* (110) surface of AlAs, otherwise clean, reaction H* + H* → H2(g) (recombinative desorption) at two bonded surface atoms (Al-H and As-H), lateral cell size 1.36 nm²: r2SCAN+rVV10 H···H distance at the TS (bond formation) 1.26 Å, TS bond length of the scissile Al-H bond 1.65 Å, TS bond length of the scissile As-H bond 1.74 Å, lower limit for the imaginary reaction-coordinate frequency of the activated complex 841 cm^-1
* clean (111) surface of Al, reaction H2 → H* + H* (dissociative adsorption), lateral cell area of 1.10 nm²: r2SCAN+rVV10 transition-state interatomic distance of the H–H bond broken in the reaction 1.16 Å, lower bound on the size of the imaginary frequency along the reaction coordinate at the TS 1271 cm^-1
* InP(001)-2×2:H, reaction SiH4(g) + H* → SiH3* + H2(g) (exchange with a surface group; the molecule's H atom bonds to the surface group's H atom, and the rest of the molecule stays on the surface) at a surface P atom, one H atom per surface dimer, 1.39 nm² supercell: r2SCAN+rVV10 transition-state interatomic distance of the H–H bond made in the reaction 1.16 Å, d(Si–H) at the TS (bond cleaved) 1.67 Å, d(P–H) at the TS (bond cleaved) 1.59 Å, lower bound on the size of the imaginary frequency along the reaction coordinate at the TS 799 cm^-1